First-principles data

PBEsol run on Ba₂TlPCl₂ in #187, +1.5% isotropic strain within the (0001) plane finished: energy relative to the unstrained cell = 2.465 meV/atom, mean in-plane stress, positive in tension = 0.850 GPa
r²SCAN run on Li₄IrO₄ in #87 (remark: not the ground state; doubtful) finished: hole mass (harmonic mean over directions) = 0.895 m_e